Simulation summary

Within CCSD(T)-corrected RPA+rSE//r2SCAN+rVV10, pyridine adsorbed on Si(100)-(2×1), with one OH and one H on each dimer, and every OH on the same side of the row (coverage 0.85 per nm², intact) (remark: not checked against measurements) is found to have an electronic adsorption energy ΔE_ads, exothermic negative of -0.67 eV. HNMe2 adsorbed on α-cristobalite SiO2(101) with 4.9 single silanols per nm² (coverage 0.61 per nm², intact) was studied in RPBE-D3//r2SCAN+rVV10 (remark: the same calculation in r2SCAN+rVV10 missed its lab check), where its electronic adsorption energy ΔE_ads, exothermic negative equals -0.82 eV. CoCp2 adsorbed on amorphous Al2O3 with 7.2 OH per nm² (coverage 0.90 per nm², intact) was studied in r2SCAN+rVV10 (remark: not checked against measurements; one small patch, and a learned potential made the glass; the surface is metastable, as it has a lower form), where its electronic adsorption energy ΔE_ads, exothermic negative equals -0.86 eV. Within vdW-DF2, Ti(OiPr)4 adsorbed on Ru(0001), with a quarter layer of O in hcp hollows (2×2) (coverage 0.57 per nm², intact) (remark: not checked against measurements) is found to have an electronic adsorption energy ΔE_ads, exothermic negative of -1.36 eV. Within HSE06-D3//r2SCAN+rVV10, HCl on β-Si3N4(0001) with 6.0 Si-H and 6.0 NH per nm² (coverage 0.67 per nm², intact) (remark: not checked against measurements) is found to have an electronic adsorption energy ΔE_ads, exothermic negative of -0.36 eV. Within HSE06-D3//r2SCAN+rVV10, hydroxylated monoclinic HfO2(-111) (2.3 terminal OH and 2.3 bridging OH per nm²) with adsorbed NF3 (coverage 0.76 per nm², intact) (remark: not checked against measurements; at best metastable, as a reacted form is lower in r2SCAN+rVV10) is found to have an electronic adsorption energy ΔE_ads, exothermic negative of -0.37 eV. the SiHBr3 adsorbate on Mo(110) was studied in r2SCAN+rVV10//rev-vdW-DF2 (remark: the same calculation in rev-vdW-DF2 missed its lab check; some starts fell apart, so it may be short-lived), where its adsorbate binding energy (negative = attractive) equals -1.08 eV and its E_form (ref. HBr(g), SiH4(g), H2(g)) equals -3.48 eV. Within rev-vdW-DF2, HCl on I/Ir(111) at an I precoverage of 5.8 atoms/nm² (1.03 nm² cell) (remark: this method missed its lab check on clean surfaces) is found to have an adsorbate binding energy (negative = attractive) of -0.47 eV. Within ωB97M-V//r2SCAN+rVV10, ZrCl4 on the bare (111) surface of bixbyite Y2O3 (coverage 0.52 per nm², intact) (remark: not checked against measurements) is found to have an electronic adsorption energy ΔE_ads, exothermic negative of -4.09 eV.